First-principles data

According to r2SCAN on HSE06 geometries, a complex of La-site Y and La-site Y in hexagonal lanthanum oxide (charge +1, spin 1/2, about Cs symmetry, nucleus: O with 1 O at 2.36 Å, 2 Y at 2.56 Å and 4 La at 2.64 to 3.08 Å, with the most spin) (remark: in a test radical the isotropic part was over 25% off the all-electron value) has an isotropic part of the ¹⁷O hyperfine tensor of -85.3 MHz and a ¹⁷O anisotropic HFCC A_aniso (A∥ = A_iso + 2A_aniso) of -86.0 MHz.